Calculated properties

Nb4W3, (0001) film, about 13 Å thick ({111} on the underlying cubic axes), with Mo for the outermost W by DFT (r2SCAN) (remark: doubtful) => density of states N(E) averaged over approximately EF ± 0.2 eV 0.798 states/eV per atom
Au4Ag5 [I4/mmm] by mBEEF => density of states N(E) averaged over approximately EF ± 0.2 eV 0.264 states/eV per atom
VMoP2 [P-3m1] by vdW-DF3-opt1 => density of states N(E) averaged over approximately EF ± 0.2 eV 0.468 states/eV per atom, mean magnitude of the group velocity on the Fermi surface 3.717 10⁵ m/s
LaPdNiSb2 [P4/nmm] by BEEF-vdW => density of states N(E) averaged over approximately EF ± 0.2 eV 0.425 states/eV per atom
ordered TaW4.5Mo0.5, film, in (10-10) orientation,, thickness ≈ 8 Å, indexed as {211} in the underlying cubic cell, Re substituted for the outermost W by DFT-PBEsol => density of states N(E) averaged over approximately EF ± 0.2 eV 0.851 states/eV per atom
Sc3ZnAl2 [P4/mmm], (110) surface, 4.6 Å film by r²SCAN+rVV10 => density of states N(E) averaged over approximately EF ± 0.2 eV 0.887 states/eV per atom
BaMgAg [I4/mmm], (100) facet, film 11.8 angstroms in thickness by DFT-PBEsol => density of states N(E) averaged over approximately EF ± 0.2 eV 0.715 states/eV per atom
CaAuZn3 [I4mm], (100) surface, 8.1 Å film by DFT-PBEsol => density of states N(E) averaged over approximately EF ± 0.2 eV 0.486 states/eV per atom